Simulation summary

GGA-PBEsol gives RbIrS$_{2}$ (R3m) a long-wavelength refractive index (mean over directions) of 3.006.
GGA-PBEsol predicts that RbYO$_{2}$ (P6$_{3}$/mmc) has a long-wavelength refractive index (mean over directions) of 1.946 and a birefringence (extraordinary less ordinary index) of -0.094.
GGA-PBEsol gives Sc2YAlO6 (R-3) a long-wavelength refractive index (mean over directions) of 2.062 and a birefringence (extraordinary less ordinary index) of -0.226.
GGA-PBEsol gives LuGaO$_{3}$ (R32) a long-wavelength refractive index (mean over directions) of 2.126 and a birefringence (extraordinary less ordinary index) of -0.074.
r²SCAN gives MgV$_{2}$O$_{6}$ (C2/m) (under uniaxial strain of -2.4% in the [100] direction) a long-wavelength refractive index (mean over directions) of 1.990.
GGA-PBEsol predicts that Al$_{5}$P$_{4}$As (I-4) has a long-wavelength refractive index (mean over directions) of 2.927.
r2SCAN+D3(BJ)-ATM predicts that MgBiS2I (C2/m) has a long-wavelength refractive index (mean over directions) of 2.637.
GGA-PBEsol predicts that B$_{2}$NP (I-42d) has a long-wavelength refractive index (mean over directions) of 2.804 and a birefringence (extraordinary less ordinary index) of -0.007.
GGA-PBEsol predicts that RbNa$_{2}$CuO$_{2}$ (I4mm) has a long-wavelength refractive index (mean over directions) of 1.870.
GGA-PBEsol predicts that Ba$_{2}$MgTeO$_{6}$ (Fm-3m) has a long-wavelength refractive index (mean over directions) of 2.024 and a birefringence (extraordinary less ordinary index) of 0.000.
GGA-PBEsol gives NaLiSeO$_{4}$ (I-4) a long-wavelength refractive index (mean over directions) of 1.538 and a birefringence (extraordinary less ordinary index) of 0.011.
GGA-PBEsol gives Ba2SeTe (R-3m) a long-wavelength refractive index (mean over directions) of 2.438.